Computed values

compound & space group & system & method & remark & result & observed \\
\hline
Cu$_{5}$Ir & R32, #155 & -2.25% biaxial strain in the (10-10) plane, other dimensions held & DFT-r2SCAN & - & theoretical energy band gap 0.00 eV & - \\
Sn$_{6}$Cu$_{4}$AuCo & P$\bar{3}$m1, #164 & at 10 GPa & DFT-r2SCAN & - & volume strain ε$_{V}$ -8.010 % & - \\
RuZr$_{2}$Ge$_{2}$ & P4/mbm, #127 & -1% uniaxial strain along [110] & DFT-PBEsol & - & mean atomic volume 17.0 Å^3/atom & - \\
SiSSe & P2$_{1}$/c, #14 & -1% uniaxial strain along [001] & HSE06+D3 & - & unit-cell edge length a 6.675 Å; length of lattice vector b 7.927 Å; lattice parameter c 6.124 Å; crystallographic density D$_{x}$ 2.961 g/cc; mean nearest-neighbour distance 2.174 Å; shortest S–neighbor distance in the first coordination shell 2.130 Å & unstrained SiSSe (phase not stated): density = 2.67 g/cm³ (orthorhombic, shock-synthesised, X-ray density) \\
ZnOsPd6 & P4/mmm & - & DFT-HSE06 & - & theoretical energy band gap 0.00 eV & - \\
LuYH$_{2}$O$_{2}$S$_{2}$ & Pm, #6 & +2.4% biaxial strain in the (001) plane & DFT-r2SCAN & - & average electron effective mass 1.37 m_0 & - \\
CoCs$_{5}$SeO$_{2}$ & P4/mmm, #123 & - & AM05+U+SOC & - & theoretical energy band gap 1.13 eV & - \\
Au$_{5}$AgCo & R3m, #160 & spins ferromagnetic & DFT-r2SCAN & - & density of electronic states g(E) within roughly 0.4 eV on either side of the Fermi level 0.418 states/eV per atom; spin polarization near the Fermi level -37.90 %; max. atomic spin moment m$_{s}$ 2.120 μB & - \\
In4GeO4 & Cmc21 & - & DFT-PBEsol & - & average electron effective mass 0.11 m_0 & - \\
Al$_{2}$WCo$_{2}$ & I4/mmm, #139 & - & DFT-HSE06 & doubtful & mean atomic volume 13.9 Å^3/atom & - \\
MgSe$_{2}$ & Pnnm, #58 & - & PET-OMAD-S (machine-learned potential) & - & mean atomic volume 22.7 Å^3/atom & - \\
Y$_{2}$SbTe & Fd$\bar{3}$m, #227 & - & DFT-PBEsol & - & unit-cell edge length a 12.21 Å; crystallographic density D$_{x}$ 6.229 g/cc; mean nearest-neighbour distance 3.034 Å & - \\